Calculated properties

Calculations on a 2D sheet of AsSbSe2Te (2L, θ = 180°, Se atop Te) with HSE06@PBE (remark: doubtful) yield an ionization energy of 5.3 eV.
Calculations on a 2D sheet of tungsten disulphide (2L, θ = 180°, S atop W) with r2SCAN+rVV10 yield an ionization energy of 5.5 eV.
With HSE06@PBE, we obtain for a 2D sheet of Bi2SeTe2 (remark: doubtful) an ionization energy of 6.1 eV.
With DFT (LDA), we obtain for a 2D sheet of GeSb2Se4 (remark: doubtful) an ionization energy of 4.9 eV.
Calculations on a 2D sheet of hafnium(IV) selenide with DFT (LDA) yield an ionization energy of 6.7 eV.
With DFT (LDA), we obtain for a 2D sheet of gallium(II) selenide (2L, θ = 180°, Se atop Ga) an ionization energy of 5.5 eV.
With rev-vdW-DF2, we obtain for a sheet of PtS2 (two layers, turned 180°, S over a deeper S) (remark: doubtful) an ionization energy of 5.9 eV.
With PW91, we obtain for a 2D sheet of SnBiSbTe4 (untwisted bilayer, Te over a subsurface Te site of the other layer) (remark: doubtful) an ionization energy of 4.7 eV.
With DFT-PBE, we obtain for a 2D sheet of germanium carbide (2L, θ = 180°, C atop Ge) an ionization energy of 4.9 eV.
Calculations on a 2D sheet of Hf2N2IBr (parallel-stacked bilayer, I on top of Br) with PBE+D3(BJ) (remark: doubtful) yield an ionization energy of 5.3 eV.
Calculations on a 2D sheet of molybdenum(IV) telluride (parallel-stacked bilayer, Te on top of Te) with DFT (LDA) yield an ionization energy of 5.1 eV.
With WC, we obtain for a 2D sheet of titanium(IV) selenide (bilayer, 180° twist, Se on top of Se) an ionization energy of 6.0 eV.
With DFT (LDA), we obtain for a 2D sheet of BiAsSe2Te (parallel-stacked bilayer, Te on top of Se) (remark: doubtful) an ionization energy of 5.7 eV.
With MS2, we obtain for a 2D sheet of indium(II) sulfide (two monolayers stacked with a 180° twist, sulfur over hollow sites) an ionization energy of 6.3 eV.
With DFT (LDA), we obtain for a 2D sheet of tin(IV) selenide (bilayer, 180° twist, Se on top of Se) an ionization energy of 6.1 eV.
With DFT-HSE06, we obtain for a sheet of PtSe2 an ionization energy of 6.1 eV.